{"formula": "Sb2Se3", "sg": "Pnma", "case": "sheet, 1 layer", "xc": "PBE+D3(BJ)", "remark": "doubtful", "electron band mass [m_0]": 0.14}
{"formula": "TiMoTe4", "sg": "C2/m", "xc": "rev-vdW-DF2", "cell volume per atom [Å3/atom]": 25.9}
{"formula": "Hf2ZrCN2", "sg": "P-3m1", "case": "neutral O in an interstitial position, periodic cell with 24 atoms", "xc": "r2SCAN meta-GGA", "near-Fermi-level density of states (DOS, window half-width ≈ 0.4 eV) [states/eV per atom]": 0.183}
{"formula": "MgTe (magnesium telluride)", "case": "film, in (11-20) orientation,, approx. thickness 9 Å, Se instead of the outermost Te", "xc": "DFT (PBEsol)", "ionization potential [eV]": 6.10}
{"formula": "monoclinic gallium telluride", "case": "neutral Ga vacancy (site 1 of 3), periodic cell with 36 atoms", "xc": "PBE+D3(BJ)", "mean outward displacement of first-shell atoms from the defect site [Å]": -0.461, "greatest distance moved by any host atom [Å]": 0.825}
{"formula": "CuSnO2", "sg": "P4/nmm", "case": "(100) surface, 5.7 Å film", "xc": "DFT (PBE)", "work function [eV]": 4.73}
{"formula": "InScO3", "sg": "C2/m", "case": "(0 0 1) face, 13.1 Å thick layer", "xc": "DFT (PBEsol)", "calculated band gap E_g [eV]": 2.81}
{"formula": "TaNbN2", "sg": "Imm2", "case": "(100) surface, 5.9 Å film", "xc": "rev-vdW-DF2", "work function [eV]": 4.43}
{"formula": "CuTaS3", "sg": "Pnma", "case": "(0 0 1) face, 17.5 Å thick layer", "xc": "HSE06 hybrid DFT", "ionization potential [eV]": 6.16}
{"formula": "LuN", "sg": "Fm-3m", "case": "(001) surface, 9.5 Å film", "xc": "WC", "remark": "doubtful: it includes the strain energy of another functional's geometry", "surface energy per unit area [J/m²]": 1.33}
{"formula": "hexagonal lanthanum oxide", "sg": "P-3m1", "xc": "DFT (PBEsol)", "lattice parameter a [Å]": 3.910, "lattice constant c [Å]": 6.045, "mass per unit volume [g/cc]": 6.760, "mean NN distance [Å]": 2.421, "minimum interatomic distance [Å]": 2.351, "experimental value": "a = 3.94, c = 6.13 Å (hexagonal), density 6500 kg/m³, or 6.5 g/cm³"}
{"formula": "ordered Ga0.5Al0.5N", "sg": "P4/mmm", "case": "(1 1 0) face, 4.1 Å thick layer", "xc": "r2SCAN+SOC", "conduction band minimum below the vacuum level [eV]": 2.98}